compound; symmetry; case; theory; remark; result
D022 TaAl3; #139; Re dopant on an Al site (Re_Al) (site 1 of 2), 1 in every 27 substituted; r²SCAN+SOC; doubtful: it includes the strain energy of another functional's geometry; substitution energy E_sub 1.70 eV
tetragonal Ca2Ru3CoGe4; #115; Os dopant on a Ru site (Os_Ru) (site 1 of 3), 1 in every 9 substituted; rev-vdW-DF2; doubtful: it includes the strain energy of another functional's geometry; substitution energy E_sub 0.75 eV
Zn7Al; P-6m2; neutral Al vacancy, 48-atom cell, Zn-rich; r²SCAN+D3(BJ)-ATM; -; defect formation enthalpy ΔHf 0.49 eV
tetragonal Sc5Bi4Se; #139; (001) facet, 14.6 Å thick film; optPBE-vdW; -; density of electronic states g(E) within roughly 0.2 eV on either side of the Fermi level 0.315 states/eV per atom
V2TaMoS8; P-6m2; Sb substituting for S (site 4 of 4), 1 in 24; DFT (LDA); -; "density of electronic states g(E) within roughly 0.4 eV on either side of the Fermi level 0.511 states/eV per atom; spin polarisation in the vicinity of the Fermi level -6.66 %; net spin magnetisation per cell 2.722 Bohr magnetons; largest on-site spin moment 0.721 Bohr magnetons"
In3Ga2Al3As8; P222; neutral As-on-Al antisite (site 2 of 2), 32-atom cell, from the pure elements; DFT-r2SCAN; -; defect formation enthalpy ΔHf 2.69 eV
filled skutterudite BaPt4Ge12; -; -; SOGGA; -; density of electronic states g(E) within roughly 0.4 eV on either side of the Fermi level 0.490 states/eV per atom
NbTe3; P21/m; -; r²SCAN+D3(BJ); -; average volume per atom 27.1 Å3/atom
monoclinic MgZn5S5Se; #8; neutral Mg antisite on the Zn site (Mg_Zn) (site 3 of 5), 36-atom host supercell, chemical potentials taken from the elemental phases; DFT-HSE06; -; defect formation enthalpy ΔHf -1.11 eV
tetragonal TiAu2; #139; Fe dopant on a Ti site (Fe_Ti), 1 in every 9 substituted; DFT-PBEsol; -; "density of electronic states g(E) within roughly 0.4 eV on either side of the Fermi level 0.665 states/eV per atom; spin polarisation in the vicinity of the Fermi level -0.21 %; net spin magnetisation per cell 4.995 Bohr magnetons; largest on-site spin moment 3.170 Bohr magnetons"
rhombohedral BaHfAs2; #166; -; PET-OMat-S (machine-learned potential); -; "shear modulus (VRH average) 37.52 GPa; VRH Young's modulus 94.37 GPa; second-order elastic constant C11 107.5 GPa; second-order elastic constant C12 32.99 GPa; second-order elastic constant C13 47.25 GPa; second-order elastic constant C33 116.9 GPa"
tetragonal BaYMn4P4; #123; neutral Ba antisite on the Y site (Ba_Y), 40-atom host supercell, chemical potentials taken from the elemental phases; DFT-HSE06; doubtful: it includes the strain energy of another functional's geometry; defect formation enthalpy ΔHf 3.84 eV
monoclinic Ca7CuPt2O12; #5; Bi dopant on a Pt site (Bi_Pt), 1 in every 4 substituted; PBEsol+DMFT; -; "maximum dynamically screened moment of a d shell in the paramagnetic state 0.873 Bohr magnetons; largest instantaneous d-electron local moment 0.951 Bohr magnetons"
orthorhombic ordered Sn0.125Ge0.125Si0.75; #25; neutral Sn vacancy (V_Sn), 32-atom supercell; LAK; -; largest on-site spin moment 0.012 Bohr magnetons
TiAl3Cu12; Fmm2; -; PET-MAD-S 1.6 (machine-learned potential); -; E_f -0.16 eV atom⁻¹
tetragonal Fe4NiAl5; #123; -; DFT-r2SCAN; doubtful: it relaxed to a cell whose proportions differ from the given one's by over 8%; lowest zone-center optical phonon frequency (negative if imaginary) 96.19 cm-1